At the ωB97X-D3(BJ) level, the gas-phase reaction of (η5-C5H5)Ni(NO) with CH3OH to form Ni(CH3O)(NO) and C5H6 (remark: spin-contaminated) shows a Ni-O distance (new bond in the first product) of 1.70 Å, a Ni-O Mayer bond order (new bond in the first product) of 0.99 and a Hirshfeld charge on the Ni in the first product of 0.29 e.